DFT results

crystal, symmetry, system, method, result
TcClF3, P42/mnm, -, r2SCAN+rVV10, mass per unit volume 3.57 g/cm³; energy relative to competing phases 81 meV per atom; cohesion energy 4.10 eV per atom
Ac4Fe4NiGe7, #8, -, r2SCAN, bulk modulus 81 GPa
CaMnHf2Se6, #12, -, r2SCAN, theoretical E_gap 1.1 eV
Ni2BeSi2, #156, -, r2SCAN, formation enthalpy -0.4 eV per atom
ScB, #166, -, r2SCAN, formation enthalpy -0.7 eV per atom
CoRuSi2, #4, "double counting: fixed, bands: pbesol, kelvin: 600", "PBEsol+DMFT at 600 K with a fixed double counting, paramagnetic", "DMFT spectral gap in the paramagnetic state 0.0 eV; mass renormalisation factor within DMFT 1.47; γ_DMFT per f.u. 10.1 mJ/(mol K²); maximum persistent local moment μ_loc (one Cartesian component, paramagnetic DMFT) 0.35 μ_B; largest equal-time local moment along one axis in DMFT 1.40 μ_B"
Mg2MoO4, #227, -, r2SCAN+U, elastic shear modulus 61 GPa; Young's modulus (Y) 163 GPa
Ta7Bi, #129, no spin, r2SCAN, volume 20 Å³/atom
Sm2Cu3O6, #12, -, r2SCAN+U, mass per unit volume 7.33 g/cm³; energy relative to competing phases 42 meV per atom
BiRuF7, #19, -, r2SCAN+rVV10, mass per unit volume 5.59 g/cm³; energy relative to competing phases -7 meV per atom; cohesion energy 3.99 eV per atom
MnFe6In5O18, Pnnm, -, "r2SCAN+U+rVV10, by a search for non-collinear orders", net magnetisation with non-collinear spins allowed 2.81 μB per formula unit
Hf6Zr2C, R-3m, -, r2SCAN, mass per unit volume 11.31 g/cm³; energy relative to competing phases 31 meV per atom; cohesion energy 6.59 eV per atom; electronic density of states at the Fermi level N(E_F) 0.62 per eV per atom